HSE06 run on Pd5Ag4 (space group I4/mmm), (100) surface, 12.6 Å film finished: density of states within about 0.2 eV of the Fermi energy = 0.381 states/eV per atom